DFT results

crystal  space group  system  functional  remark  maximum zone-center phonon frequency (no LO-TO splitting) [cm-1]
Ta2W2Mo  I4mm  +3% uniaxial strain along [100], other dimensions held  SevenNet-l3i5 (machine-learned potential)  without LO-TO splitting  191